Calculated properties

Within DFT-r2SCAN, Ti2VPd9 (No. 123) is found to have a ρ × λ (worst axis) of 66.5 ×10⁻¹⁶ Ω m².